First-principles data

| crystal | space group | case | functional | calculated band gap [eV] |
|---|---|---|---|---|
| Pb2MoWO8 | I-4 | on the lattice of Ba2MoWO8 | DFT (PBEsol) | 3.16 |
| Ga5Al2Sb7 | I-4m2 | - | hybrid DFT (HSE06) | 1.05 |
| V2Fe2Co3 | R3m | on the lattice of Mn2Fe2Co3 | DFT (r2SCAN) | 0.00 |
| YRhH<sub>6</sub> | R-3m | ε = -3% along [0001], all other strain components zero | MS2 | 1.77 |